Simulation summary

hexagonal Y3NiAl3Ge2 (P-62m), (10-10) surface plane, 6.0 Å film by DFT-HSE06 => near-Fermi-level density of states (DOS, window half-width ≈ 0.2 eV) 0.275 states/eV per atom
monoclinic ScSeS (P21), (100) surface plane, 11.0 Å film by r2SCAN+D3(BJ)-ATM (remark: doubtful: the cell's symmetry or starting geometry may have kept it from a lower structure) => near-Fermi-level density of states (DOS, window half-width ≈ 0.2 eV) 0.067 states/eV per atom